Ga₅Al₂P₇ (space group R3m), neutral V_P (site 3 of 7), 42-atom cell, chemical potentials of the pure elements / HSE06 (remark: doubtful: it includes the strain energy of another functional's geometry) / defect formation energy: 4.00 eV
NaH₃O₂ (space group Pbca), neutral V_Na, 48-atom cell, chemical potentials of the pure elements / HSE06+D3(BJ) (remark: doubtful: it includes the strain energy of another functional's geometry) / defect formation energy: 5.56 eV